DFT results

Q: What does r2SCAN+rVV10 give for Na2SnBi (P4/mmm)?
A: The shear modulus G is 19 GPa and the Young's modulus E is 47 GPa.

Q: What does r2SCAN+rVV10 give for Sc3In2Te6 (C2/m)?
A: The shear modulus G is 23 GPa and the Young's modulus E is 58 GPa.

Q: What does r2SCAN give for Sr2CaTi3Pd6Sb6 (P-3m1)?
A: The shear modulus G is 23 GPa and the Young's modulus E is 63 GPa.

Q: What does r2SCAN give for ScS (P63/mmc)?
A: The shear modulus G is 59 GPa and the Young's modulus E is 149 GPa.

Task: estimate the r2SCAN result for SrInSn4 (Immm).
Answer: shear modulus G 21 GPa and Young's modulus E 53 GPa

Q: What does r2SCAN give for Fe3W3C-type Zr3V3O?
A: The shear modulus G is 59 GPa and the Young's modulus E is 154 GPa.

Q: What does r2SCAN+rVV10 give for MgGe4Se2 (R-3m)?
A: The shear modulus G is 39 GPa and the Young's modulus E is 98 GPa.

Q: What does r2SCAN+rVV10 give for B8AsP (R3m)?
A: The shear modulus G is 168 GPa and the Young's modulus E is 387 GPa.